La1 O9 Ta3 in No. 11; r2SCAN (remark: has imaginary modes); ε_inf: 4.87; refractive index n: 2.21; birefringence Δn: 0.146; sub-gap reflectivity R: 0.141; clamped-ion polarisability: 23.0 Å³ per formula unit; frequency of the highest polar LO mode: 939 1/cm
cubic antiperovskite Ca₃GeO in No. 221, holes; HSE06+SOC; (S²σ/τ)_max at room temperature: 5.3 ×10¹⁰ W/(m K² s); (S²σ/τ)_max at T = 600 K: 18 ×10¹⁰ W/(m K² s); (S²σ/τ)_max at T = 900 K: 35 ×10¹⁰ W/(m K² s)
Bi1 Mg1 O6 Ru1 in No. 163, at 600 K; r2SCAN; upper cut-off frequency enclosing 50% of the integrated spectral thermal conductivity κ(ω): 66 1/cm; upper cut-off frequency enclosing 90% of the integrated spectral thermal conductivity κ(ω): 208 1/cm
TeO3 in R-3c; r2SCAN; static ε_r: 12.7
disilver dichromate (Ag₂Cr₂O₇) in No. 12; r2SCAN; centroid of the Ag-projected phonon DOS: 87 1/cm; centroid of the Cr-projected phonon DOS: 426 1/cm; centroid of the O-projected phonon DOS: 407 1/cm
Cd2 O1 S1 in No. 8, n-type conduction; HSE06+SOC; (S²σ/τ)_max at room temperature: 1.6 ×10¹⁰ W/(m K² s); (S²σ/τ)_max at T = 600 K: 4.3 ×10¹⁰ W/(m K² s); (S²σ/τ)_max at T = 900 K: 7.8 ×10¹⁰ W/(m K² s)
Al4 Ca2 Co1 Ge2 in No. 139; r2SCAN; electrical resistivity along the a axis at room temperature: 25 μΩ·cm; ρ (I ∥ c) at room temperature: 95 μΩ·cm
In1 Rh2 Sb1 Ta2 in No. 122, n-type conduction; r2SCAN+SOC (remark: The undoped crystal's own electrons and holes change the coefficient by 10 μV/K or more up to 10¹⁸ per cm³ at 900 K, and the second set's often at heavier doping and lower temperature too. Those values hang on the gap, and on giving electrons and holes the same relaxation time. HSE06 gives these bands a gap of 1.21 eV); Seebeck coefficient at 600 K and a carrier concentration of 1e+18 cm⁻³: -568 uV/K; Seebeck coefficient at 600 K and a carrier concentration of 1e+19 cm⁻³: -372 uV/K; Seebeck coefficient at 600 K and a carrier concentration of 1e+20 cm⁻³: -190 uV/K; Seebeck coefficient at 600 K and a carrier concentration of 1e+21 cm⁻³: -62 uV/K